DFT results

Ti diffusion along the Σ3 (112)[1-10] symmetric tilt grain boundary in fcc Cu / DFT (PBEsol) (remark: the same calculation in r2SCAN missed its lab check) / segregation energy from its most stable site in bulk Cu (negative if bound): -0.20 eV